First-principles data

r2SCAN meta-GGA predicts that Y3InS6 (yttrium indium sulfide) (Pnnm, #58) (T = 600 K) has a phonon frequency at 50% of cumulative κ_lat (grain size 100 nm) of 68 cm-1 and a phonon frequency at 90% of cumulative κ_lat (grain size 100 nm) of 167 cm-1.

r2SCAN meta-GGA predicts that Ca3Ga4O9 (Cmm2) (at 600 K) has a phonon frequency at 50% of cumulative κ_lat (grain size 100 nm) of 56 cm-1 and a phonon frequency at 90% of cumulative κ_lat (grain size 100 nm) of 242 cm-1.

r²SCAN+rVV10 gives Sr3Ca3As4P2 (P-62m, #189) (T = 300 K) a phonon frequency at 50% of cumulative κ_lat (grain size 100 nm) of 62 cm-1 and a phonon frequency at 90% of cumulative κ_lat (grain size 100 nm) of 127 cm-1.

r2SCAN meta-GGA predicts that Ba2Cu2Cd2S5 (barium copper cadmium sulfide) (C2/m, #12) (T = 300 K) has a phonon frequency at 50% of cumulative κ_lat (grain size 100 nm) of 52 cm-1 and a phonon frequency at 90% of cumulative κ_lat (grain size 100 nm) of 100 cm-1.

r²SCAN+U gives NiFeTeO6 (P42nm) (at 600 K) a phonon frequency at 50% of cumulative κ_lat (grain size 100 nm) of 108 cm-1 and a phonon frequency at 90% of cumulative κ_lat (grain size 100 nm) of 258 cm-1.

r²SCAN+U gives MgTaMoO6 (magnesium tantalum molybdenum oxide) (P42nm, #102) (T = 300 K) a phonon frequency at 50% of cumulative κ_lat (grain size 100 nm) of 90 cm-1 and a phonon frequency at 90% of cumulative κ_lat (grain size 100 nm) of 276 cm-1.

r2SCAN meta-GGA predicts that potassium strontium vanadate (P212121, #19) (T = 300 K) has a phonon frequency at 50% of cumulative κ_lat (grain size 100 nm) of 61 cm-1 and a phonon frequency at 90% of cumulative κ_lat (grain size 100 nm) of 206 cm-1.

r2SCAN meta-GGA predicts that CaHf(BO3)2 (R-3, #148) (T = 600 K) has a phonon frequency at 50% of cumulative κ_lat (grain size 100 nm) of 78 cm-1 and a phonon frequency at 90% of cumulative κ_lat (grain size 100 nm) of 252 cm-1.

r2SCAN meta-GGA predicts that T′-phase praseodymium cuprate (T = 600 K) has a phonon frequency at 50% of cumulative κ_lat (grain size 100 nm) of 111 cm-1 and a phonon frequency at 90% of cumulative κ_lat (grain size 100 nm) of 422 cm-1.

r2SCAN meta-GGA predicts that the Mg-Ti-Rh-Al compound MgTiRhAl (F-43m, #216) (T = 300 K) has a phonon frequency at 50% of cumulative κ_lat (grain size 100 nm) of 101 cm-1 and a phonon frequency at 90% of cumulative κ_lat (grain size 100 nm) of 226 cm-1.

r2SCAN meta-GGA predicts that Ba2Mn2As2O (C2/m, #12) (T = 600 K) has a phonon frequency at 50% of cumulative κ_lat (grain size 100 nm) of 53 cm-1 and a phonon frequency at 90% of cumulative κ_lat (grain size 100 nm) of 111 cm-1.

r2SCAN meta-GGA predicts that ZnSnP2 (P-4m2) (at 300 K) has a phonon frequency at 50% of cumulative κ_lat (grain size 100 nm) of 79 cm-1 and a phonon frequency at 90% of cumulative κ_lat (grain size 100 nm) of 123 cm-1.